epsilon-Ag3Sn, (100) slab, 4.8 Å thick / DFT-r2SCAN / surface energy 0.70 J/m2
Ag5Al (space group Cmmm), neutral missing Ag atom (V_Ag) (site 3 of 3), supercell of 36 atoms, under silver-rich conditions / DFT-r2SCAN / formation energy 0.81 eV
Ba4GeBr4 (space group C2/m), neutral Ge-on-Br antisite defect (Ge_Br) (5-fold site), supercell of 27 atoms / PBE0-1/3 / largest spin moment on one atom 0.548 μB
Y2Pt5Cu5 (space group Pmmm), neutral Cu-on-Y antisite defect (Cu_Y) (18-fold site), vs. pure elements, 24 atoms/cell / DFT (LDA) (remark: doubtful: it includes the strain energy of another functional's geometry) / formation energy 5.32 eV
Zr2FePd (space group P4/mmm), (110) slab, 4.5 Å thick / PBEsol+DMFT / largest lasting moment of a d shell in the paramagnet 0.281 μB / largest instantaneous moment of a d shell 1.843 μB / mass enhancement of the quasiparticles 1.167
SnTaVS6 (space group Cm) / rev-vdW-DF2 / magnetic moment 0.10 μB/atom
Ti4AlC3 (space group P63/mmc), Ni substituting for Al, 25% Ni / DFT (LDA) / density of states within about 0.4 eV of the Fermi level 0.328 states/eV per atom
molybdenite (molybdenum(IV) sulfide) (space group P63/mmc) / HISS / computed widest gap near the Fermi level 1.516 eV / computed gap between filled and empty levels 1.516 eV
HfWCr4 (space group F-43m), neutral missing Cr atom (V_Cr), supercell of 24 atoms / DFT-HSE06 / density of states within about 0.4 eV of the Fermi level 0.517 states/eV per atom
chalcopyrite zinc tin phosphide, Nb dopant on a Sn site (Nb_Sn), 1-in-8 replacement / revTPSS / net spin moment of the cell 1 μB / largest spin moment on one atom 0.725 μB
KCl2 (space group C2/m), (001) slab, 8.8 Å thick / DFT-HSE06 / computed band gap 4.15 eV
YbOs2 (space group P63/mmc), neutral Os vacancy (12-fold site), 36-atom cell / DFT-r2SCAN / mean outward shift of the defect site's first shell of neighbours -0.013 Å / largest shift of a host atom 0.124 Å
VCr2Co3Rh2 (space group C2/m) / DFT-PBEsol / volume 11.5 Å³/atom
cobalt(II) selenide, S dopant on a Se site (S_Se) in a sheet, 1-in-18 replacement / DFT-r2SCAN / lattice constant a 3.696 Å / height between the outermost atoms 3.079 Å / mean distance from the doped site to its 4 nearest neighbours 2.122 Å / change in area per atom -0.548 %
Ru3CoRh2Al6 (space group Cmmm) / PET-OMat-S (machine-learned potential) / shear modulus (Hill average) 103.5 GPa / Young's modulus (Hill average) 262.6 GPa / highest zone-centre vibration of the computed cell 362.3 cm⁻¹ / energy of mixing from RuCoAl2 and RuRhAl2 in the P4/mmm structure 7.210 meV/atom / Poisson's ratio (Hill average) 0.268 / longitudinal speed of sound in a polycrystal 6.547 km/s
MgZrCo (space group Cmcm), (110) slab, 12.4 Å thick / BEEF-vdW / work function 3.04 eV
Pd6InSn7 (space group Cm) / DFT-PBEsol / formation energy -0.48 eV/atom
Pb4Sn4Se2TeS5 (space group Immm) / DFT-HSE06 / volume 27.2 Å³/atom
NiCu3Al2 (space group P3m1), Si dopant on an Al site (Si_Al) (site 3 of 4), 25% Si doping / DFT-HSE06 (remark: doubtful: the cells may be in different spin or electronic states, so their differences needn't come from the stated change) / density of states within about 0.4 eV of the Fermi level 0.271 states/eV per atom / net spin moment of the cell 0.992 μB
fluorite-type PtIn2, Ta dopant on a Pt site (Ta_Pt), 1-in-8 replacement / DFT-r2SCAN / density of states within about 0.4 eV of the Fermi level 0.433 states/eV per atom
SrScSb (space group P4/nmm), (100) slab, 11.3 Å thick / DFT-PBEsol / surface energy 0.85 J/m2
Ag4In2SbAsSe8 (space group Cm) / DFT-r2SCAN / formation energy -0.28 eV/atom
BaSr2Ca4 (space group P3m1), neutral Ba-on-Ca antisite defect (Ba_Ca) (next to 3 Ba, 6 Ca and 3 Sr), supercell of 28 atoms / DFT-r2SCAN / density of states within about 0.4 eV of the Fermi level 1.296 states/eV per atom
FrPbF3 (space group R3c), Bi dopant on a Pb site (Bi_Pb), 1-in-6 replacement / DFT-r2SCAN / lattice constant a 6.936 Å / lattice constant c 16.27 Å / mean distance from the doped site to its 6 nearest neighbours 2.413 Å / change in volume per atom -0.318 %